formula & symmetry & case & method & remark & result \\
\hline
scandium trialuminide & Pm-3m & unsupported (100) film with a thickness of 1.84 nm, made, thickness 9 atomic layers, two Al-terminated surfaces, T = 300 K, I ∥ [010] & DFT-r2SCAN & not checked against measurements & ballistic conductance divided by width (Gb/W) 11.4 G₀/nm; Sharvin conductance per unit area 0.479 ×10¹⁵ S/m²; (G_bal/A)/(G_bal/A)_bulk 0.825; bulk-normalized conductivity (CRTA, same τ as bulk) 0.868 \\
gas-phase reaction Ir(MeCp)(C4H6) → Ir(MeCp) + butadiene & - & C4H6: butadiene & a collision-limit estimate on r²SCAN-D4//PBE0-D3(BJ) & not checked against measurements & log10 of an upper bound on the high-pressure rate constant in s⁻¹ at 200 °C -28.2; log10 of an upper bound on the high-pressure rate constant in s⁻¹ at 300 °C -19.6; log10 of an upper bound on the high-pressure rate constant in s⁻¹ at 400 °C -13.5 \\